Li5ON (space group R3m) by HSE06 hybrid DFT -> net spin moment 0.00 μ_B/atom
CaZn2As2 (space group P-3m1) by r2SCAN meta-GGA -> net spin moment 0.00 μ_B/atom
K2HfF6 (space group Cmcm) by r²SCAN+rVV10 -> net spin moment 0.00 μ_B/atom
CsLaS2 (space group R-3m) by HSE06 hybrid DFT -> net spin moment 0.00 μ_B/atom
MnO(OH) (space group Cmc2_1) by r²SCAN+U+rVV10 -> net spin moment 0.00 μ_B/atom
SrLaTiMoO6 (space group I-4) by r2SCAN meta-GGA -> net spin moment 0.00 μ_B/atom
K6Na5Al3H18 (space group Cmmm) by r2SCAN meta-GGA -> net spin moment 0.00 μ_B/atom
Nd2TiO5 (space group Pnma) by r2SCAN meta-GGA (remark: 4f moments left out) -> net spin moment 0.00 μ_B/atom
MnTcBr4Cl2 (space group C2) by r²SCAN+U -> net spin moment 0.00 μ_B/atom
LuBO3 (space group P2_12_12_1) by GGA-PBE -> net spin moment 0.00 μ_B/atom
filled skutterudite NpFe4P12 by r2SCAN meta-GGA -> net spin moment 0.18 μ_B/atom; vs experiment: saturation moment per atom 0.0794 μB (filled skutterudite, single crystal, along [100], 5 K, easy axis, below 1 T)
LuCo4B (space group P6/mmm) by GGA-PBE -> net spin moment 0.62 μ_B/atom; vs experiment: saturation moment per atom 0.357 μB
Rb2LiVCl6 (space group P-3m1) by r²SCAN+rVV10 (remark: the magnetic order is undecided) -> net spin moment 0.00 μ_B/atom
BaSrBe4P4 (space group C2/m) by r2SCAN meta-GGA -> net spin moment 0.00 μ_B/atom
EuAuGe (space group P-6m2) by r2SCAN meta-GGA -> net spin moment 0.00 μ_B/atom
NaMnAlAs2 (space group I-4m2) by r2SCAN meta-GGA -> net spin moment 0.00 μ_B/atom
RbBiIn2O6 (space group R-3) by r2SCAN meta-GGA -> net spin moment 0.00 μ_B/atom
BaLu2O4 (space group Fd-3m) by r²SCAN+rVV10 -> net spin moment 0.00 μ_B/atom
Sr2CrRuO6 (space group Cmc21) by r²SCAN+U -> net spin moment 0.00 μ_B/atom
EuMg2SbO6 (space group R3) by r2SCAN meta-GGA -> net spin moment 0.60 μ_B/atom
CeV4Si2N2 (space group Cmmm) by GGA-PBE -> net spin moment 0.00 μ_B/atom
Cs2MnF5 (space group I4mm) by r²SCAN+U (remark: the magnetic order is undecided) -> net spin moment 0.50 μ_B/atom
Sc3TlN (space group Pm-3m) by GGA-PBE -> net spin moment 0.00 μ_B/atom
InAlSi2O6 (space group C2) by r2SCAN meta-GGA -> net spin moment 0.00 μ_B/atom
NaGa2H7 (space group R-3c) by r2SCAN meta-GGA -> net spin moment 0.00 μ_B/atom
LuNiB4 (space group Pbam) by r2SCAN meta-GGA -> net spin moment 0.00 μ_B/atom
Np3Zr2Si4 (space group P21/c) by r2SCAN meta-GGA -> net spin moment 1.60 μ_B/atom
TiO2 (space group C2) by r2SCAN meta-GGA -> net spin moment 0.00 μ_B/atom
Li3GdSb2 (space group P-3m1) by r2SCAN meta-GGA -> net spin moment 0.00 μ_B/atom
KBiFe2O5 (space group Cmc2_1) by HSE06+D3 -> net spin moment 0.00 μ_B/atom
Sr3PbNiO6 (space group R-3c) by r2SCAN meta-GGA -> net spin moment 0.00 μ_B/atom
(POBr3)2(Br2) (space group P-1) by r²SCAN+D4 -> net spin moment 0.00 μ_B/atom